First-principles data

r2SCAN with semicore states run on Ga-Zn-O in the amorphous phase (Ga:Zn at. ratio 2:1), Ga atom (bonded to 5 O at 1.89 to 1.96 Å), non-defective cell, melt-quench realization 6 (remark: such values missed their lab check; a learned potential made the glass) finished: ⁷¹Ga quadrupolar coupling constant C_Q = -8.5 MHz
HSE06 on r2SCAN geometries run on amorphous In-Ga-Zn oxide (In:Ga:Zn = 3:1:1), H atom (neighbours In at 1.71 Å (which has 3 O); nearest O at 2.35 and 2.47 Å) at an O vacancy holding one H (charge -1; as H on metal; the missing O was bonded to 3 In and 1 Ga; nearest metals Ga at 1.6 Å, In at 1.8 Å, In at 2.3 Å, In at 2.7 Å and In at 3.4 Å) (remark: such values missed their lab check, which had only other elements; a learned potential made the glass; metals trap two of the electrons, and in HSE06 such forms are almost never as stable as charge +1) finished: ²H quadrupole coupling constant C_Q = 0.068 MHz, quadrupolar asymmetry = 0.09